Calculated properties

- Cu2AgIr (P4/mmm, #123): r²SCAN+SOC density of states within about 0.2 eV of the Fermi energy 0.762 states/eV per atom, average vF 3.654 10⁵ m/s
- ScYO3 (Imma, #74): DD-r²SCANH calculated band gap 6.19 eV [measured: ScYO3 (amorphous): band gap = 6.0 eV (film)]
- Li2TaNbO6 (Imm2): AM05 hole effective mass (harmonic mean over directions) 1.667 mₑ
- RbGaSbH (P3m1): PBEsol elastic stiffness coefficient c13 13.67 GPa, elastic stiffness coefficient c33 30.18 GPa, elastic stiffness coefficient c44 15.80 GPa, Poisson's ratio (Voigt–Reuss–Hill average) 0.237, longitudinal sound speed in the polycrystalline material 3.353 km/s, aggregate shear-wave velocity VS 1.967 km/s
- ZrKPO5 (C2/c, #15): PBEsol V/N 13.7 A^3/atom
- Ba3Ca (I4/mmm), on the lattice of Ba3Sr: HSE06 calculated band gap 0.00 eV
- NaClF2 (P6_3/mmc, #194): RPA@r²SCAN formation energy from the elements -1.69 eV per atom
- Cu2PtLa (R3m, #160): BLYP formation energy from the elements -0.65 eV per atom
- In4GeSb2S (I-42m, #121): PBEsol polycrystalline shear modulus in the Voigt-Reuss-Hill approximation 20.20 GPa, Young's modulus (Voigt–Reuss–Hill average) 52.74 GPa, elastic stiffness coefficient c11 62.45 GPa, elastic stiffness coefficient c12 37.08 GPa, elastic stiffness coefficient c13 36.09 GPa, elastic stiffness coefficient c33 63.40 GPa
- HfTi4C4 (I4/m, #87): r2SCAN (remark: without LO-TO splitting) highest phonon wavenumber at q = 0 (without LO–TO splitting) 653 cm-1
- Ga2IrRuY (I-4m2, #119): PET-OMat-S (machine-learned potential) elastic stiffness coefficient c44 24.81 GPa, Poisson's ratio (Voigt–Reuss–Hill average) 0.361, longitudinal sound speed in the polycrystalline material 4.340 km/s, aggregate shear-wave velocity VS 2.026 km/s, elastic-constant Debye temperature TD 258.1 K
- KClF2 (R-3m, #166): PBEsol V/N 23.0 A^3/atom